We ran DFT-HSE06 on RuAs4 (P-1, triclinic) and found that its highest Γ-point phonon frequency of the simulation cell is 312.2 cm⁻¹.

When Mg5Zr (P2/m, monoclinic) is calculated with MACE-MPA-0 (machine-learned potential), the highest Γ-point phonon frequency of the simulation cell is 232.7 cm⁻¹.

When Li2PbGeS4 (I-42m) is calculated with DFT-r2SCAN, the highest Γ-point phonon frequency of the simulation cell is 390.8 cm⁻¹.

When Mo3WO8 (Pm-3m) is calculated with DFT-HSE06 (remark: doubtful: the cells may be in different spin or electronic states, so their differences needn't come from the stated change), the highest Γ-point phonon frequency of the simulation cell is 719.4 cm⁻¹.